Computed values

monoclinic titanium triselenide (TiSe3) [No. 11]; DFT-LDA; lowest optical phonon at the zone centre (negative if imaginary) 46.88 cm⁻¹